{"compound": "SrVO3(001)/wz-AlN(0001)/SrVO3(001) heterostructure in short circuit with VO2 electrode termination at both interfaces", "system": "8 cation layers thick, cubic perovskite SrVO3 strained to match the film, single domain with abrupt interfaces", "method": "r2SCAN+rVV10", "remark": "this method missed its lab check; an electrode reconstructed; sensitive to spin; includes any change in the interface's bonding", "change in electron Schottky barrier height on polarization reversal (P away from minus toward the electrode) [eV]": 1.62, "Φn(P away from electrode) − Φn(P toward electrode), scaled to a thick film [eV]": 1.73, "effective screening length [Å]": 0.057}
{"compound": "(0001)-oriented wurtzite AlN between short-circuited titanium-terminated TiN(111) electrodes", "system": "monodomain ferroelectric 8 cation layers thick, rocksalt-structured TiN strained to be commensurate with it, sharp interfaces", "method": "PBEsol with a finer k-mesh on r2SCAN+rVV10 geometries", "remark": "the same calculation in r2SCAN+rVV10 missed its lab check; sensitive to spin; includes any change in the interface's bonding", "change in electron Schottky barrier height on polarization reversal (P away from minus toward the electrode) [eV]": -0.28}
{"compound": "a shorted capacitor of polar (Pca21) Hf0.5Zr0.5O2 (001) between IrAl(110) electrodes", "system": "8 cation planes thick, ordered alloy, CsCl-type IrAl strained to fit the film, abrupt single-domain model, polarization counted from cubic fluorite", "method": "PBEsol on r2SCAN+rVV10 geometries", "remark": "the same calculation in r2SCAN+rVV10 missed its lab check; includes any change in the interface's bonding", "change in electron Schottky barrier height on polarization reversal (P away from minus toward the electrode) [eV]": 0.00}
{"compound": "short-circuited SrRuO3/PbTiO3/SrRuO3 (001) capacitor with a tetragonal P4mm film and SrO-terminated electrodes", "system": "21 cation-containing layers, TiO2 facing the electrodes, cubic SrRuO3 perovskite strained into registry with the film, atomically abrupt, monodomain", "method": "LDA on r2SCAN+rVV10 geometries", "remark": "the same calculation in r2SCAN+rVV10 missed its lab check; sensitive to spin; carriers spilled into the film in r2SCAN+rVV10, so barriers and fields reflect a pinned band edge, not the interface; includes any change in the interface's bonding", "change in electron Schottky barrier height on polarization reversal (P away from minus toward the electrode) [eV]": 1.43}
{"compound": "orthorhombic (Pca2_1) Hf0.5Zr0.5O2(001) ferroelectric capacitor with W(110) electrodes at zero bias", "system": "8 cation planes thick, ordered alloy, bcc W strained to fit the film, abrupt single-domain model, polarization counted from cubic fluorite, with 1/2 O removed for each outermost cation at its top interface, at the bottom electrode", "method": "PBEsol with a finer k-mesh on r2SCAN+rVV10 geometries", "remark": "the same calculation in r2SCAN+rVV10 missed its lab check; includes any change in the interface's bonding", "change in electron Schottky barrier height on polarization reversal (P away from minus toward the electrode) [eV]": -0.33}
{"compound": "orthorhombic (Pca2_1) Hf0.5Zr0.5O2(001) ferroelectric capacitor with Mo(110) electrodes at zero bias", "system": "8 cation planes thick, ordered alloy, bcc Mo strained to fit the film, abrupt single-domain model, polarization counted from cubic fluorite, with Ti in place of all the outermost cations at its top interface, at the top electrode", "method": "PBEsol with a finer k-mesh on r2SCAN+rVV10 geometries", "remark": "the same calculation in r2SCAN+rVV10 missed its lab check; includes any change in the interface's bonding", "change in electron Schottky barrier height on polarization reversal (P away from minus toward the electrode) [eV]": -0.63}
{"compound": "tetragonal (P4mm) PbTiO3(001) sandwiched between short-circuited Pd(001) electrodes", "system": "16 cation planes thick, ending in TiO2 below and PbO above, fcc Pd strained to fit the film, abrupt single-domain model, at the bottom electrode", "method": "RPBE on r2SCAN+rVV10 geometries", "remark": "the same calculation in r2SCAN+rVV10 missed its lab check; carriers spilled into the film in r2SCAN+rVV10, so barriers and fields reflect a pinned band edge, not the interface; includes any change in the interface's bonding", "change in electron Schottky barrier height on polarization reversal (P away from minus toward the electrode) [eV]": 1.09}
{"compound": "tetragonal (P4mm) KNbO3(001) sandwiched between short-circuited Pt(001) electrodes", "system": "17 cation planes thick, ending in KO, fcc Pt strained to fit the film, abrupt single-domain model", "method": "LDA on r2SCAN+rVV10 geometries", "remark": "the same calculation in r2SCAN+rVV10 missed its lab check; a band edge may be pinned at the Fermi level; includes any change in the interface's bonding", "change in electron Schottky barrier height on polarization reversal (P away from minus toward the electrode) [eV]": 0.76}
{"compound": "orthorhombic (Pca2_1) Hf0.5Zr0.5O2(001) ferroelectric capacitor with C-terminated TiC(111) electrodes at zero bias", "system": "8 cation planes thick, ordered alloy, rock-salt TiC strained to fit the film, single domain, polarization counted from cubic fluorite", "method": "r2SCAN+rVV10", "remark": "this method missed its lab check; an electrode reconstructed; an interface reacted; includes any change in the interface's bonding", "change in electron Schottky barrier height on polarization reversal (P away from minus toward the electrode) [eV]": -0.21, "Φn(P away from electrode) − Φn(P toward electrode), scaled to a thick film [eV]": -0.20, "effective screening length [Å]": -0.016}
{"compound": "ZrB2(0001)/w-Al0.75Sc0.25N(0001)/ZrB2(0001) junction in short circuit with Zr termination of both electrodes", "system": "8 cation layers, cation-ordered alloy with the minority species in zigzag chains, AlB2-structured ZrB2 strained into lattice match with the film, sharp-interface monodomain model", "method": "TASK on r2SCAN+rVV10 geometries", "remark": "the same calculation in r2SCAN+rVV10 missed its lab check; carriers spilled into the film in r2SCAN+rVV10, so barriers and fields reflect a pinned band edge, not the interface; includes any change in the interface's bonding", "change in electron Schottky barrier height on polarization reversal (P away from minus toward the electrode) [eV]": -2.20}
{"compound": "tetragonal (P4mm) PbTiO3(001) sandwiched between short-circuited Pt(001) electrodes", "system": "16 cation planes thick, ending in TiO2 below and PbO above, fcc Pt strained to fit the film, abrupt single-domain model, at the bottom electrode", "method": "LDA on r2SCAN+rVV10 geometries", "remark": "the same calculation in r2SCAN+rVV10 missed its lab check; a band edge is near the Fermi level in r2SCAN+rVV10, so carriers may spill into the film; includes any change in the interface's bonding", "change in electron Schottky barrier height on polarization reversal (P away from minus toward the electrode) [eV]": 0.84}
{"compound": "(0001)-oriented wurtzite AlN between short-circuited nitrogen-terminated VN(111) electrodes", "system": "monodomain ferroelectric 8 cation layers thick, rocksalt-structured VN strained to be commensurate with it, sharp interfaces", "method": "RPBE on r2SCAN+rVV10 geometries", "remark": "the same calculation in r2SCAN+rVV10 missed its lab check; the electrode is strained by up to 5.6%; an electrode reconstructed; includes any change in the interface's bonding", "change in electron Schottky barrier height on polarization reversal (P away from minus toward the electrode) [eV]": -0.48}